Computed values

[r2SCAN+U fit to orders] VCO3 (space group R-3c), transition: Curie: θ_CW (fit to energies of magnetic configurations) = 15 K, magnon bandwidth from energy mapping = 8 meV, spin-wave stiffness D from energy mapping = 9 meV Å²
[r2SCAN+rVV10 fit to orders] WLiKCl6 (space group Pmmm, no. 47), transition: Néel: θ_CW (fit to energies of magnetic configurations) = -396 K
[r2SCAN+rVV10 fit to orders] MnNa2Te2 (space group Ibam, no. 72), transition: Néel: θ_CW (fit to energies of magnetic configurations) = -832 K
[r2SCAN+rVV10 fit to orders] Rb2HgNiCl6 (space group Fm-3m), transition: Néel: θ_CW (fit to energies of magnetic configurations) = -381 K, magnon bandwidth from energy mapping = 66 meV, spin-wave speed c from a spin model fitted to the energies of magnetic orderings = 50.0 km s⁻¹
[r2SCAN+U+rVV10 fit to orders] SrMn2O4 (space group Ama2), transition: Néel: θ_CW (fit to energies of magnetic configurations) = -44 K, magnon bandwidth from energy mapping = 22 meV, spin-wave speed c from a spin model fitted to the energies of magnetic orderings = 5.4 km s⁻¹
[r2SCAN+U fit to orders] CoK2O3 (space group Cmcm, no. 63), transition: Néel: θ_CW (fit to energies of magnetic configurations) = -146 K, magnon bandwidth from energy mapping = 26 meV, spin-wave speed c from a spin model fitted to the energies of magnetic orderings = 10.5 km s⁻¹
[r2SCAN+U fit to orders] K2ScCrO4 (space group R-3m), transition: Curie: θ_CW (fit to energies of magnetic configurations) = 68 K, magnon bandwidth from energy mapping = 18 meV
[r2SCAN+U fit to orders] Rb2Ba2V3F12 (space group R-3m), transition: Curie: θ_CW (fit to energies of magnetic configurations) = -79 K
[r2SCAN+U fit to orders] MnCO3 (space group Pnma), transition: Néel: θ_CW (fit to energies of magnetic configurations) = -61 K, magnon bandwidth from energy mapping = 6 meV, spin-wave speed c from a spin model fitted to the energies of magnetic orderings = 2.6 km s⁻¹; vs lab value: MnCO3 (R-3c): Curie-Weiss temperature -64.5 K
[r2SCAN fit to orders] FeCuBaS3 (space group Ama2, no. 40), transition: Néel: θ_CW (fit to energies of magnetic configurations) = -1454 K, magnon bandwidth from energy mapping = 285 meV, spin-wave speed c from a spin model fitted to the energies of magnetic orderings = 105.0 km s⁻¹
[r2SCAN+rVV10 fit to orders] Mn9Ba3Sb2As6 (space group I-4m2, no. 119), transition: Curie: θ_CW (fit to energies of magnetic configurations) = -2057 K
[r2SCAN+U fit to orders] Li3Fe4MoO8 (space group C2/m), transition: Curie: θ_CW (fit to energies of magnetic configurations) = 52 K